Simulation summary

* monoclinic Sn2GeC3Si4 (Cm, No. 8): MS2 (remark: doubtful: it includes the strain energy of another functional's geometry) ΔEf 0.35 eV/atom
* orthorhombic intermetallic Au2Ag(010) surface (Immm, No. 71), 6.1 Å thick layer: PBEsol computed E_gap 0.00 eV
* orthorhombic ordered CdS0.2Se0.8 (Imm2, No. 44), neutral Li_i defect, simulation box of 30 atoms: r2SCAN greatest distance moved by any host atom 0.139 Å
* α-tantalum(110) surface, 4.7 Å thick layer: PBEsol mean density of states in a window of roughly ±0.2 eV centred on EF 1.579 states/eV per atom
* monoclinic titanium tin sulfide TiSn2S6 (C2/m, No. 12), ultrathin sheet, 1-layer: LDA ΔEf -0.72 eV/atom
* Na3As-type lithium phosphide(11-20) surface, 4.2 Å thick layer: PBE ionization energy 3.09 eV
* orthorhombic intermetallic Nb2W3(010) surface (Fmmm, No. 69), 4.5 Å thick layer: r2SCAN E_vac − EF 4.60 eV
* monoclinic aluminum indium gallium arsenide AlIn2Ga5As8 (Cm, No. 8): HSE03 computed E_gap 0.96 eV
* trigonal Ga4TeSe2S (P3m1, No. 156), neutral Se_Te defect, simulation box of 32 atoms: PBE0@PBE computed widest band gap in the vicinity of the Fermi level 1.942 eV, computed energy of the lowest unoccupied state relative to the highest occupied state 1.942 eV
* triclinic Ge2SnSiO8 (P1, No. 1): PBEsol volume per atom 17.1 Å3/atom
* rhombohedral ordered Sc0.5In0.5N (R3m, No. 160): r2SCAN effective mass of electrons 0.22 m_0
* L10 PdPt (P4/mmm), (101) surface, 6.7 Å film: r2SCAN+D3(BJ)-ATM computed E_gap 0.00 eV
* Ge6Si (Cm), B substituting for Si (site 2 of 2), 1 in 6: LDA (remark: doubtful: it includes the strain energy of another functional's geometry) substitution energy E_sub 0.72 eV
* HfZrCu (I4mm), (100) surface, 7.9 Å film: r2SCAN+SOC (remark: doubtful: it includes the strain energy of another functional's geometry) surface energy 2.13 J/m2
* beta-lithium phosphate, Sn_P defect, 1 out of 4: PET-OMat-S (machine-learned potential) substitution energy E_sub 7.02 eV
* PdNiInSb (Pmn21): PBEsol ΔEf -0.33 eV/atom
* orthorhombic SnSi2Ge3 (Cmc21, No. 36): GFN1-xTB (tight binding) volume per atom 24.4 Å3/atom
* tetragonal WMoGe2Si2 (P4mm, No. 99): PET-OMat-S (machine-learned potential) c44 143.8 GPa, ν_VRH 0.194
* tetragonal sodium aluminum silicide NaAlSi(100) surface (P4/nmm, No. 129), 4.1 Å thick layer: AM05 (remark: doubtful: it includes the strain energy of another functional's geometry) surface energy 0.75 J/m2
* titanium gallium silicide Ti2GaSi, (010)-cut slab, ~10 Å thick, indexed on the ordered crystal's axes, outermost Ga replaced by Ge: LDA computed E_gap 0.00 eV
* N-phase sodium niobate(11-20) surface, 8.2 Å thick layer: PBE computed E_gap 2.75 eV [lab value: bulk NaNbO3 (Pbcm): band gap = 3.48 eV]
* Sr2TiSnO6 (I4/m), neutral Sr vacancy, 30-atom cell: PBEsol average nearest-neighbor outward relaxation at the defect site 0.062 Å, greatest distance moved by any host atom 0.324 Å
* cubic intermetallic CoAuCuIn(110) surface (F-43m, No. 216), 6.4 Å thick layer: AM05 (remark: doubtful) net magnetization 0.32 μ_B/atom
* hexagonal titanium gallium aluminum carbide Ti4GaAlC2 (P-6m2, No. 187), B_C defect, 1 out of 8: PBEsol cell parameter a 3.051 Å, unit-cell parameter c 13.51 Å, mean distance between the dopant and its 6 nearest neighbours 2.142 Å, atomic volume change ΔΩ/Ω0 0.903 %